HgZn3Te4 in Pmn21 / HSE06 / calculated Eg (direct): 1.65 eV / calculated SOC-corrected band gap: 1.35 eV / calculated min. direct gap (incl. SOC): 1.35 eV
ZrSe2S in P21/m / HSE06 / calculated Eg (direct): 1.39 eV / calculated SOC-corrected band gap: 1.24 eV
Rb2PmPuTe4 in P2/m / HSE06 (remark: 4f levels left out) / calculated Eg (direct): 1.90 eV
Sr8RhSi2O14 in C2 / HSE06 / calculated Eg (direct): 2.04 eV